1. Lu1 Rb1 Se1 Te1 (space group #25): PET-OMat-S (machine-learned potential) (remark: without LO-TO splitting) highest optical phonon frequency at Γ 173 1/cm
2. Sb2Se2Te (space group R-3m), +1% biaxial strain in the (0001) plane: r2SCAN+rVV10 (remark: without LO-TO splitting) highest optical phonon frequency at Γ 191 1/cm